Computed values

With PET-OMat-S (machine-learned potential), we obtain for monoclinic AlB$_3$P$_3$As (Cm, No. 8) an elastic Debye temperature of 703.6 K. Calculations on trigonal GaAl$_2$Sb$_3$ (P3m1, No. 156) with r²SCAN yield an elastic Debye temperature of 286.5 K.